tetragonal Hf11Ga10 (space group I4/mmm) by r2SCAN meta-GGA → states at the Fermi level per eV per atom of its element (Hf 5d) 0.72, states at the Fermi level per eV per atom of its element (Ga 4s) 0.011, states at the Fermi level per eV per atom of its element (Ga 4p) 0.13
tetragonal Sr2ZnReO6 (space group I4/m) by r2SCAN meta-GGA → states at the Fermi level per eV per atom of its element (Sr 4d) 0.052, states at the Fermi level per eV per atom of its element (Zn 3d) 0.010, states at the Fermi level per eV per atom of its element (Re 5d) 1.37, states at the Fermi level per eV per atom of its element (O 2p) 0.15
monoclinic LaPtO3 (space group P2_1/m) by r2SCAN meta-GGA → electrons per atom (filled shells, La 5d) 1.1, band centre from the Fermi level (filled shells, La 5d) -3.63 eV, electrons per atom (filled shells, La 4f) 0.2, band centre from the Fermi level (filled shells, La 4f) -2.49 eV, electrons per atom (filled shells, Pt 5d) 7.9, band centre from the Fermi level (filled shells, Pt 5d) -2.99 eV
monoclinic LaHo3S6 (space group P2_1/m) by r2SCAN shifted to the HSE06 gap → refractive index at 589 nm (along a) 2.63, refractive index at 589 nm (along b) 2.66, refractive index at 589 nm (perpendicular to the ab plane) 2.66